Crystal & Symmetry & System & Theory & Remark & Result \\
\hline
CuGaO2 & Pna21 & (011) surface & r²SCAN & may be polar & γ_surf 1.02 J/m² \\
HfSe2 & P-3m1 & S interstitial & the study of a defect (r²SCAN+rVV10, against HSE06's band edges) & - & mid-gap defect formation energy in the most favourable chemical-potential limit 1.53 eV; formation energy of the interstitial with the Fermi level at midgap, referenced to the pure element 1.09 eV \\
NbMoB3 & Cmcm & - & r²SCAN & - & formation energy per atom -0.67 eV per atom \\
FeB-type ZrGe & - & - & r²SCAN+rVV10, with faces that a learned potential relaxed and DFT didn't & - & energy of formation of a 5 nm nanocrystal based on surface slabs optimised with an ML potential instead of DFT -0.655 eV per atom \\